{"formula": "PdPtTe2Se2 (010)", "sg": "P2_1/c, No. 14", "case": "6.5 Å slab", "xc": "sX-LDA", "computed smallest direct gap [eV]": 0.522}